At the r2SCAN meta-GGA level, GB self-diffusion in hcp Ru (along the (10-11)[1-210] symmetric tilt GB) (remark: this method missed its lab check) shows a Ru vacancy formation energy of 1.97 eV and a Ru self-interstitial atom formation energy of 5.55 eV. According to RPBE, Ru self-diffusion along the coincidence interface of Ru(0001) with N-terminated wurtzite AlN(000-1) (4:3 supercell match, relative rotation 30°, with the strain (0.5% and 0.5%) applied to AlN) (remark: the same calculation in r2SCAN missed its lab check; an idealized interface) has a Ru vacancy formation energy of 0.88 eV and a Ru self-interstitial atom formation energy of 4.99 eV.